First-principles data

HISS predicts that GaScInN₃ in P2/m has a theoretical minimum direct energy gap of 2.450 eV. GGA-PBEsol predicts that YRuZn₂ in I4/mmm has a D(E) averaged from about 0.2 eV below to about 0.2 eV above EF of 0.356 states/eV per atom, an average band velocity magnitude at EF of 6.238 10⁵ m/s, a Hill-averaged shear modulus GH of 34.51 GPa, a Hill-averaged Young's modulus of 94.51 GPa, an elastic stiffness c11 of 155.4 GPa and an elastic stiffness c12 of 116.8 GPa. r²SCAN gives In₄Sn₂SeS in I4̄ a theoretical energy band gap of 0.00 eV. HSE predicts that In₃Ga₂P₄Sb in Cm has a theoretical energy band gap of 1.18 eV. GGA-PBEsol predicts that zinc metasilicate ilmenite has an enthalpy of formation of -2.28 eV atom⁻¹. Experiment gives ZnSiO3 (phase not stated) a formation enthalpy of -1263 kJ/mol, or -2.6171 eV/atom (298 K). GGA-PBEsol gives Ni2GaAl in P63/mmc a resistivity ρ at 300 K of 6.7 μΩ·cm. r2SCAN+D4 gives Ba₂LiO₂Br in R3̄m (remark: doubtful) a harmonic mean of the directional hole effective masses of 2.056 mₑ. GGA-PBEsol predicts that Ga4N3As in P3m1 (+1.5% uniaxial strain along [1-100]) has a D(E) averaged from about 0.2 eV below to about 0.2 eV above EF of 0.129 states/eV per atom, an energy relative to the unstrained structure of 1.297 meV/atom and an applied uniaxial stress (σ > 0 for tension) of 2.219 GPa. r²SCAN gives ScGe2 in Cmcm an enthalpy of formation of -0.59 eV atom⁻¹. GGA-PBEsol gives Sr₂CuO₂Se in P4/mmm a D(E) averaged from about 0.4 eV below to about 0.4 eV above EF of 0.319 states/eV per atom and a highest Γ-point phonon frequency of the simulation cell of 546.6 cm-1. PBEsol+DMFT gives FeCd₃Se₄ in P4̄2m a largest paramagnetic-state d-shell local moment at long times of 3.799 μ_B and a max. instantaneous d moment of 3.832 μ_B. PET-MAD-S 1.6 (machine-learned potential) predicts that Al₅P₃Sb₂ in R3m has an enthalpy of formation of -0.47 eV atom⁻¹.